PBEsol on rescaled r²SCAN geometries predicts that Si on one Al site paired with F displaced from the center of a second, vacant Al site in cubic Al (Fm3̄m, cubic) (supercell of 108 sites, pair distance 4.48 Å, ideal sites 4.88 Å apart, 1 shared host neighbour, F with 3 neighbouring Al) (remark: the same calculation in r2SCAN missed its lab check on indium's pairs in Cu and Ag; takes r2SCAN's k-mesh correction, which is too large for this functional; may include binding to the vacancy beside F) has a binding energy (positive for attraction) of 0.018 eV. HSE06+rVV10 on r²SCAN+rVV10 geometries gives one rhenium atom on a free-standing, defect-free graphene sheet (remark: the same calculation in r2SCAN+rVV10 missed its lab check; a second code binds it more weakly) a depth of the deepest binding site below the free-atom energy (positive if bound) of 0.01 eV and an energy at the penetration transition state, referenced to the free atom of 6.28 eV. rev-vdW-DF2 on r²SCAN+rVV10 geometries predicts that single Mg atom on freestanding pristine monolayer 1T-TiS₂ (remark: the same calculation in r2SCAN+rVV10 missed its lab check) has a depth of the deepest binding site below the free-atom energy (positive if bound) of 2.43 eV and an energy at the penetration transition state, referenced to the free atom of 0.42 eV. HSE06+rVV10 on r²SCAN+rVV10 geometries gives one Zn atom on a free-standing octahedral (1T) SnS₂ monolayer missing one S atom from its upper face (remark: the same calculation in r2SCAN+rVV10 missed its lab check; a lower state that displaces an atom of the sheet isn't counted) a depth of the deepest binding site below the free-atom energy (positive if bound) of 2.01 eV and a most favorable site energy, adatom on the perfect sheet as reference of -1.00 eV. RPBE on rescaled r²SCAN geometries gives the Si-S pair (Si on Cu's site and S on Cu's site) in Cu (Fm-3m) (108-site supercell, 4.46 Å apart, on lattice sites 4.37 Å apart, sharing 2 host neighbours) (remark: the same calculation in r2SCAN missed its lab check on indium's pairs in Cu and Ag) a binding energy (positive for attraction) of -0.009 eV. rev-vdW-DF2 on r²SCAN+rVV10 geometries predicts that one Fe atom on a substrate-free GaSe single layer with an isolated Se vacancy in the uppermost Se plane (remark: the same calculation in r2SCAN+rVV10 missed its lab check) has a depth of the deepest binding site below the free-atom energy (positive if bound) of 4.58 eV, an energy at the penetration transition state, referenced to the free atom of -2.13 eV, a most favorable site energy, adatom on the perfect sheet as reference of -3.73 eV and an E_TS for penetration vs. adatom on the pristine sheet of -1.28 eV. r²SCAN+rVV10 predicts that one Ti atom on free-standing monolayer 1T-HfS2 with two S vacancies, one in each face and as close as they can be (remark: this method missed its lab check) has a depth of the deepest binding site below the free-atom energy (positive if bound) of 4.63 eV, an E_f at the lowest-energy site (μ_Ti = bulk Ti) of 0.24 eV and a most favorable site energy, adatom on the perfect sheet as reference of -0.54 eV. r²SCAN+rVV10 gives lone Zr atom on a substrate-free pristine 1H-MoTe₂ single layer (remark: this method missed its lab check) a depth of the deepest binding site below the free-atom energy (positive if bound) of 5.41 eV and an E_f at the lowest-energy site (μ_Zr = bulk Zr) of 0.55 eV.